First-principles data

optB88-vdW//rev-vdW-DF2 run on elementary step *BO → *B + *O on Mo(110) (remark: not checked against measurements) finished: reaction energy (each species adsorbed separately) = -0.21 eV
rev-vdW-DF2 run on loss of one F atom from adsorbed SiF3I to the surface, forming SiF2I* and F*, on Si-terminated NbSi2(10-12) (remark: not checked against measurements) finished: reaction energy (each species adsorbed separately) = -0.72 eV